When a vacancy of Si next to interstitial H in 4H-SiC (P63mc) (4H polytype, charge 0, spin 3/2, on the hexagonal site of Si, about C3v symmetry) is calculated with PBEsol on HSE06 geometries (remark: such values missed their lab check; a state with opposed spins is lower; not HSE06's ground state; not corrected for spin contamination), the electron spin dipole-dipole part of the fine-structure parameter D is 1069 MHz and the magnitude of the transverse zero-field splitting from dipolar spin-spin coupling alone is 0.00 MHz. We ran HSE06 on LiAu3 (Pm-3m) (r2SCAN structure) and found that its ρ₀λ figure of merit in the constant-mean-free-path approximation is 11.8 ×10⁻¹⁶ Ω m². We ran RPBE on N interstitial solute at the Sigma 3 (111) symmetric tilt grain boundary with [1-10] tilt axis in CsCl-type RuAl (one impurity atom per 0.62 nm²) (remark: not checked against measurements) and found that its E_seg at the most stable site, relative to a bulk RuAl interstitial site (negative = bound) is 0.16 eV. We ran scalar-relativistic LDA on an isolated pair of neutral Br and Ir atoms (lowest electronic state found, relative to the separate atoms) (remark: not checked against measurements) and found that its two-body interaction energy at 0.35 Å separation is 9172.5 eV, its two-body interaction energy at 0.4 Å separation is 6295.5 eV, its two-body interaction energy at 0.45 Å separation is 4439.4 eV, its two-body interaction energy at 0.5 Å separation is 3162.1 eV, its two-body interaction energy at 0.6 Å separation is 1654.9 eV and its two-body interaction energy at 0.7 Å separation is 933.3 eV. When a defect pair of H at an interstitial site and a F-on-O substitution in alpha-quartz SiO2 (P3_221) (charge +1, spin 1/2, about C1 symmetry, nucleus: H with 1 Si at 1.98 Å and 2 O at 2.25 to 2.27 Å, part of the defect and with the most spin) is calculated with HSE06 (remark: this charge is never the stable one), the smallest-magnitude principal value of the ¹H hyperfine tensor is 1344 MHz, the ¹H A-tensor principal component of second-largest magnitude is 1344 MHz and the largest-magnitude eigenvalue of A(¹H) is 1366 MHz. We ran LAK with a full core hole on r2SCAN geometries on the O atom (of those within 4 Å) whose 1s level changes most at an O vacancy (charge +2) in non-crystalline InGaZnO4 (remark: such values missed their lab check; a learned potential made the glass; some sites include a lasting rearrangement of the glass) and found that its O K-edge onset (σ = 0.25 Mb, 1 eV broadening, calibrated to expt. ZnO peak, avg. of 64 sites) is 531.81 eV, its oxygen K-edge X-ray absorption threshold, lowest of 64 sites, taken where the cross section reaches 0.25 Mb with 1 eV broadening and calibration against the measured peak of ZnO is 530.84 eV, its max E_onset of the O K edge (64 sites, σ_abs = 0.25 Mb, broadening 1 eV, aligned to exp. ZnO peak) is 532.83 eV, its variability (1 SD) of the O K-edge absorption threshold across 64 sites is 0.44 eV, its mean O K-edge onset energy of the 3 sites coordinated by 2 Ga and 2 Zn (at a cross section of 0.25 Mb, 1 eV broadening, aligned to the experimental ZnO peak) is 531.90 eV and its mean O K-edge onset energy of the 4 sites coordinated by 2 In and 1 Ga (at a cross section of 0.25 Mb, 1 eV broadening, aligned to the experimental ZnO peak) is 531.47 eV. We ran ωB97M-V//ωB97X-D3(BJ) on the gas-phase DEA channel CF3CH2CHF2 + e⁻ → CF3CH2⁻ + CHF2 (parent molecule: 1,1,1,3,3-pentafluoropropane) (remark: not checked against measurements) and found that its minimum energy thermochemically required for the reaction at 0 K is 2.59 eV. We ran r2SCAN + Landauer transport on the Σ99 (557)[1-10] symmetric tilt grain boundary in fcc Al (remark: this method missed its lab check) and found that its resistance-area product is 0.346 fΩ m², its average reflection probability R is 32.7 % and its Landauer–Büttiker conductance per unit area is 0.9439 ×10¹⁵ S/m². We ran HSE06 on Zn and Mo co-doped wurtzite GaN (6.25% and 2.08% of cation sites, respectively) (unstressed, disorder represented by a single Ga44Zn3MoN48 quasirandom cell) (remark: not checked against measurements) and found that its k_t² is 1.2 %. We ran harmonic transition-state theory on rev-vdW-DF2 on the reaction SiCl2F2(a) → SiClF2(a) + Cl(a) on PtSi(011), Si termination, b < a < c axis convention (remark: this method missed its lab check on barriers) and found that its decadic logarithm of the forward rate coefficient in s⁻¹ at 200 °C is 7.2, its decadic logarithm of the forward rate coefficient in s⁻¹ at 300 °C is 8.1, its decadic logarithm of the forward rate coefficient in s⁻¹ at 400 °C is 8.7, its log10 of the backward rate constant in site⁻¹ s⁻¹ at 300 °C and unit coverages is -3.3 and its reactive sticking coefficient at 300 °C (log10) is -5.5. When a Zn atom (bonded to 3 O; to 4 O without the defect; 1.51 Å from the defect) at an O vacancy (charge 0; the missing O was bonded to 1 In and 3 Zn; nearest metals Zn at 1.5 Å, Zn at 1.6 Å, In at 2.0 Å, Zn at 3.1 Å and Ga at 3.6 Å) in amorphous In-Ga-Zn-O (In:Ga:Zn = 2:1:2) is calculated with LAK on r2SCAN geometries (remark: such values missed their lab check; a learned potential made the glass), the nuclear quadrupole coupling constant C_Q of ⁶⁷Zn is 17.0 MHz. When the Al adatom on Al-terminated C2/m CuAl(110) (ideal cut, lowest-energy termination, cell with β = 125°) is calculated with r²SCAN (remark: not checked against measurements; this ideal face wouldn't be stable in equilibrium), the effective formation energy for the stoichiometric composition of the bulk at 300 °C, relative to that bulk is -0.09 eV. We ran ωB97M-V//ωB97X-D3(BJ) on the gas-phase dissociation TeO(OH)⁻ → Te(OH)⁻ + O (remark: not checked against measurements) and found that its dissociation energy at 0 K is 3.60 eV. We ran scalar-relativistic PBE0 on an isolated neutral Y–Ta atom pair (lowest state found, classical two-body scattering using the repulsive portion of V(R), COM collision energy) (remark: not checked against measurements) and found that its momentum-transfer cross section at 100 eV is 4.94 Å², its momentum-transfer cross section at 300 eV is 3.23 Å², its momentum-transfer cross section at 1000 eV is 1.85 Å² and its momentum-transfer cross section at 3000 eV is 1.03 Å². We ran PBEsol + Boltzmann transport with a constant mean free path on L21 Au2ZrIn (at the r2SCAN equilibrium geometry) (remark: not checked against measurements) and found that its [ρ(B) − ρ(0)]/ρ(0) (orbital, B ⊥ J, mean of three axes, Bλ = 100 T nm) is 0.37 %, its [ρ(B) − ρ(0)]/ρ(0) (orbital, B ⊥ J, mean of three axes, Bλ = 1000 T nm) is 8.6 %, its longitudinal Lorentz-force magnetoresistance Δρ/ρ0 (three-axis mean, B × mean free path = 100 T nm) is 0.35 % and its longitudinal Lorentz-force magnetoresistance Δρ/ρ0 (three-axis mean, B × mean free path = 1000 T nm) is 7.6 %. We ran CCSD(T)//ωB97X-D3(BJ) on the gas-phase dissociative electron attachment e⁻ + BMe2F → BMe2⁻ + F (remark: not checked against measurements) and found that its minimum energy thermochemically required for the reaction at 0 K is 7.14 eV.